Simulation summary

When rhombohedral Sr2CuAl [R3m] is calculated with GGA-PBEsol, the formation energy is -0.12 eV/atom.